Computed values

Crystal  Space group  System  measured  Theory  Remark  Result
orthorhombic Sc₂Te₃ (scandium(III) telluride)  Immm  temperature: 300 K  -  r2SCAN+rVV10  -  phonon frequency below which 50% of the heat is carried for a grain size of 100 nm 66 cm⁻¹; phonon frequency below which 90% of the heat is carried for a grain size of 100 nm 132 cm⁻¹
NbOI3  C2  -  -  r2SCAN+rVV10  -  average Nb vibrational frequency ωav 201 cm⁻¹; average O vibrational frequency ωav 405 cm⁻¹; average I vibrational frequency ωav 86 cm⁻¹
tetragonal FeSr₃SbO₇  I4mm  -  -  r2SCAN+U and HSE06  -  max. longitudinal piezo coefficient e 1.47 C/m²; piezoelectric coefficient d33 maximized over crystal orientation 12.0 pC/N; largest shear piezoelectric strain coefficient 11.0 pC/N; absolute value of the hydrostatic piezoelectric charge coefficient 7.5 pC/N; effective g33 along the optimum direction 83.8 mV m/N; largest electromechanical coupling k_t² 10.2 %
Ag2ZnSnTe2S2  Fmm2  electrons  -  r2SCAN with spin–orbit coupling  The undoped crystal's own electrons and holes change the coefficient by 10 μV/K or more up to 10¹⁹ per cm³ at 300 K, up to 10²⁰ at 600 K and up to 10²⁰ at 900 K, and the second set's often at heavier doping and lower temperature too. Those values, of which some even have their sign reversed, hang on the overlap, and on giving electrons and holes the same relaxation time. r2SCAN can close a real gap. HSE06 gives these bands a gap of 0.24 eV  S at carrier concentration 1e+18 cm⁻³ and T = 300 K 10 uV/K; S at carrier concentration 1e+19 cm⁻³ and T = 300 K -26 uV/K; S at carrier concentration 1e+20 cm⁻³ and T = 300 K -65 uV/K; S at carrier concentration 1e+21 cm⁻³ and T = 300 K -27 uV/K
rhombohedral MgZrO₃ (magnesium zirconate)  R-3  n-type conduction  -  r2SCAN with spin–orbit coupling  -  S at carrier concentration 1e+18 cm⁻³ and T = 900 K -853 uV/K; S at carrier concentration 1e+19 cm⁻³ and T = 900 K -655 uV/K; S at carrier concentration 1e+20 cm⁻³ and T = 900 K -456 uV/K; S at carrier concentration 1e+21 cm⁻³ and T = 900 K -256 uV/K
monoclinic Ni₂O₅S  C2/m  -  -  r2SCAN+U  -  magnetic moment per atom 0.0 μB/atom
Zn(N3)2  C2  -  -  DFT (r2SCAN)  -  constant-volume specific heat capacity at 298 K 0.772 kJ/(kg K)
orthorhombic holmium gallium oxide Ho₃GaO₆  Cmc2₁  -  -  hybrid DFT (HSE06)  -  electronic dielectric constant 3.69; refractive index (RI) 1.92; n_max − n_min 0.036; reflectance in the transparent region below the gap 0.099; electronic polarizability 14.6 Å³ per formula unit
monoclinic copper zirconium sulfide Cu₂ZrS₃  C2/m  -  -  r2SCAN with spin–orbit coupling  The undoped crystal's own electrons and holes change the coefficient by 10 μV/K or more up to 10¹⁸ per cm³ at 600 K and up to 10¹⁹ at 900 K, and the second set's often at heavier doping and lower temperature too. Those values, of which some even have their sign reversed, hang on the gap, and on giving electrons and holes the same relaxation time. r2SCAN usually makes a gap too narrow. HSE06 gives these bands a gap of 1.39 eV  intrinsic carrier concentration at 600 K 2.4e+17 per cm³; intrinsic carrier concentration at 900 K 4.4e+18 per cm³
tetragonal barium strontium fluoride BaSrF₄  I4₁/amd  hole-type charge carriers  -  HSE06 with spin–orbit coupling  The holes are so heavy that they may hop rather than move in bands, which the calculation assumes  S at carrier concentration 1e+18 cm⁻³ and T = 600 K 871 uV/K; S at carrier concentration 1e+19 cm⁻³ and T = 600 K 673 uV/K; S at carrier concentration 1e+20 cm⁻³ and T = 600 K 474 uV/K; S at carrier concentration 1e+21 cm⁻³ and T = 600 K 275 uV/K
monoclinic CrNdOS₂  C2/m  -  -  DFT (r2SCAN)  may be too low, without LO-TO splitting  highest phonon frequency ω_max 573 cm⁻¹
spinel zinc gallate  -  -  static permittivity = 9.8 (spinel, ceramic)  DFT (r2SCAN)  -  ε(0) 10